Computed values

A N interstitial defect in bixbyite Y₂O₃ was studied in HSE06 hybrid DFT (remark: the guest may have taken a host atom's site), where its distance from the N atom to its nearest neighbour, Y (charge -3) equals 2.14 Å.

Within HSE06 hybrid DFT, interstitial N in rhombohedral YOF [R-3m] (remark: the guest may have taken a host atom's site) is found to have a distance from the N atom to its nearest neighbour, Y (charge -3) of 2.17 Å.